According to HSE06, N on O's site near the interface of Al2O3 on Al0.25Ga0.75N(0001) (2.8 Å into the amorphous Al2O3 from interface 1, the Ga face, (0001), of Al0.25Ga0.75N against Al2O3, at a site bonded to 4 Al) (remark: one site in one model; includes a wider rearrangement of the stack; its depth differs with its charge; this method missed its lab check) has a transition level above valence band of amorphous Al2O3 (+1/-1) of 2.03 eV and a transition level below conduction band of amorphous Al2O3 (+1/-1) of 3.41 eV.